Computed values

| Formula | System | Functional | Remark | Activation barrier (from the adsorbed state) [eV] | Transition-state energy (relative to the separated reactants) [eV] |
|---|---|---|---|---|---|
| Cl-terminated Si0.5Ge0.5(100)-(2×1) (one Cl per dimer atom) | reaction SiH3Me → SiH2Me* + H* (SiH3Me = methylsilane), 1.22 nm² supercell | optB88-vdW//r2SCAN+rVV10 | r2SCAN+rVV10 missed its lab check on barriers; one random arrangement of the alloy | 1.67 | 1.41 |